Calculated properties

With PBEsol ΔSCF on HSE06 geometries, we obtain for an O atom (bonded to 2 Si at 1.60 to 1.63 Å with an angle of 136°; 4.9 Å from the defect's centre; 1.7 Å into the amorphous SiO2 from the SiO2/HfO2 interface nearest the channel's upper face) at an O vacancy (charge 0; 0.1 Å into the amorphous HfO2 from the SiO2/HfO2 interface nearest the channel's upper face) in a stack of HfO2/SiO2 on Si(001) (remark: atoms' shifts narrowly missed their lab check; one small model of the interface; includes a wider rearrangement of the stack; atoms move off their sites) an E_B(O 1s, with defect) − E_B(O 1s, same atom without defect) of -0.03 eV, an initial-state contribution to the O 1s core-level shift relative to the same atom without the defect of -0.06 eV and an O 1s chemical shift due to final-state effects, relative to the same atom in the defect-free system of 0.03 eV.
Calculations on the polar Pca2₁ phase of Hf0.25Zr0.75O2 with 3.12 cat.% Ba and compensating vacancies on 1.56% of O sites (stress-free, one SQS (Zr24Hf7BaO63), homogeneous switching, polar layers become spacers and spacers become polar) with r2SCAN+rVV10 (remark: this method missed its lab check; real films switch at far lower fields) yield an E_c,int from the path's maximum slope, forward direction of 11.0 MV/cm and an intrinsic coercive field for backward switching, from the steepest slope of the energy path of 9.6 MV/cm.
Calculations on an ordered monolayer of the phosphonic acid C6H7O3P (R-PO(OH)2 → RPO3H* + ½ H2, R = phenyl) on clean Ta-terminated θ-TaN(0001) (3.36 × 10¹⁴ molecules/cm², 1 per cell) with optB88-vdW on rev-vdW-DF2 geometries (remark: not checked against measurements; noisy by about 0.05 eV) yield a work function of the bare surface of 5.26 eV.
Calculations on a Be-on-Ga substitution in beta-Ga2O3 (charge +1, spin 1, on the Ga site with 4 O at a mean 1.84 Å, about C1 symmetry, nucleus: Ga with 6 O at 1.91 to 2.13 Å, 4.25 Å from the atom with the most spin) with HSE06 (remark: a lower, rearranged state exists; the isotropic part lacks core polarization) yield a Fermi contact term for ⁶⁹Ga of -15.9 MHz and an axial hyperfine coupling constant b of ⁶⁹Ga (with A∥ = a + 2b) of -0.17 MHz.
With transition-state theory on r2SCAN+rVV10, we obtain for one NH3 molecule in amorphous-phase GeS2 (remark: not checked against measurements; a learned potential made the glass; uncertain by an order of magnitude or more; a real film may be far more permeable; in some cells one of the path's saddles is unconfirmed, so the barrier may be too low, or a lower path may be missing, or the barrier is only a lower bound for its path, or the top is approximate, as no saddle converged) a decadic logarithm of the gas permeability coefficient in mol/(m s Pa), low-concentration limit, 200 °C, median of 5 model cells of -15.7 and a decadic logarithm of the gas permeability coefficient in mol/(m s Pa), low-concentration limit, 400 °C, median of 5 model cells of -15.6.
Calculations on the F-N pair (F off-centre on a vacant Mo site and interstitial N) in Mo (space group Im-3m) (108-site supercell, 2.51 Å apart, sharing no host neighbours, F beside 5 Mo, N beside 5 Mo) with PBEsol on rescaled r2SCAN geometries (remark: not checked against measurements; may include binding to the vacancy beside F; the interaction reaches far, so further shells and periodic images may matter) yield a binding energy (positive for attraction) of 1.899 eV.
Calculations on the reaction O-La(C5H5)2* + H2O → O-La(C5H5)(OH)* + CpH (co-reactant's ligand exchange; following O-H* + LaCp3 → O-La(C5H5)2* + CpH; the grafted La is bonded to one O and two OH of the surface) on hydroxylated hexagonal La2O3(0001), with 10.0 OH per nm² (1.20 nm² cell) with r2SCAN+rVV10 (remark: the reference surface relaxed to a lower form; the surface rearranged as it relaxed) yield a ΔZPE‡ (transition state minus adsorbed state) of -0.16 eV, a ZPE(TS) − ZPE(separated reactants) of -0.05 eV, a ΔZPE_ads before reaction of 0.11 eV and a ZPE correction to the reaction energy, separated reactants → separated products of 0.02 eV.
Calculations on an O atom (bonded to 2 Ga and 1 Zn; 2.78 Å from the defect) at an O vacancy (charge +2; the missing O was bonded to 2 Ga and 1 Zn; nearest metals Zn at 1.6 Å, Ga at 2.2 Å, Ga at 2.6 Å, Zn at 3.2 Å and Ga at 3.3 Å) in amorphous Ga-Zn oxide (Ga:Zn = 1:1) with r²SCAN (remark: such values missed their lab check; a learned potential made the glass; includes a lasting rearrangement of the glass) yield a ¹⁷O C_Q of 4.53 MHz and a quadrupole asymmetry parameter η of 0.68.
Calculations on the CH3CH2I* → C2H5* + I* step on the (0001) facet of Ru precovered with 2.9 TMM per nm² (1.02 nm² cell, tmm: trimethylenemethane) with harmonic transition-state theory on RPBE//rev-vdW-DF2 yield a log10 of the reverse rate constant in s⁻¹ at 300 °C, per site at unit coverages of -4.9 and a log10(s_r) at 300 °C, with s_r the reactive sticking coefficient without blocking by the layer of -26.8.
With r²SCAN, we obtain for interstitial He in ScAl (space group Pm-3m) (most stable site, He next to 2 Sc) an energy quantum of the softest of the three localised helium vibrations with the host held fixed of 49 meV, a He LVM energy (middle of 3 modes, fixed host) of 49 meV and a highest of the three localised-mode energies of helium (frozen host) of 104 meV.
With LAK on r2SCAN geometries, we obtain for a Ga atom (bonded to 4 O; 3.62 Å from the defect) at interstitial H (charge +1; as a hydroxyl; nearest metals Ga at 2.6 Å, Ga at 2.6 Å, In at 2.7 Å, Zn at 2.8 Å and Ga at 2.8 Å) in amorphous multicomponent oxide with In, Ga and Zn cations in a mole ratio of 2:3:1 (remark: such values missed their lab check; a learned potential made the glass; includes a lasting rearrangement of the glass) a ⁷¹Ga quadrupole coupling constant (C_Q) of 20.4 MHz.
With HISS, we obtain for interstitial molecular N2 in amorphous In-Ga-Zn-O with In:Ga:Zn of 1:2:1 (remark: a learned potential made the glass; not checked against measurements; a lower hop is often missed; one hop doesn't show how mobile it is) a standard deviation of the lowest single-hop N2 migration barrier over void-adjacent sites in charge state 0 of 1.01 eV.